With DFT-r2SCAN, we obtain for the Zr-Ni compound Zr₄Ni [No. 2] a reflectance (450 nm) of 55 %, a reflectance (550 nm) of 59 %, a reflectance (633 nm) of 61 % and a reflectance (650 nm) of 61 %.